rev-vdW-DF2//r2SCAN+rVV10 predicts that the etch step (*Si)2(*SiH)Si(OH) + H2O(g) + H2O(g) → (*Si)2Si(OH)2 + *SiH2 + H2O(g) (H2O breaking the Si-Si dimer bond, with a second H2O as the proton's relay) on Si(100)-(2×1) with mixed OH/H termination, one OH and one H on every dimer, all OH on a common side of the row (1.18 nm² cell) (remark: r2SCAN+rVV10 missed its lab check on barriers; a higher saddle may lie on the way) has an activation barrier (from the adsorbed state) of 1.67 eV, a transition-state energy (relative to the separated reactants) of 0.35 eV and a reverse barrier (from the adsorbed products) of 1.56 eV.
r2SCAN+rVV10 gives the reaction O-H* + SiH4 → O-SiH3* + H2 (first ligand exchange) on SiO₂(101) surface (α-cristobalite) bearing 4.9 OH/nm² as single silanols (1.63 nm² cell) (remark: this method missed its lab check on barriers) an activation barrier (from the adsorbed state) of 1.58 eV, a transition-state energy (relative to the separated reactants) of 1.36 eV, a reverse barrier (from the adsorbed products) of 2.30 eV and an overall barrier (largest rise from any state to a later one, desorption included) of 1.58 eV.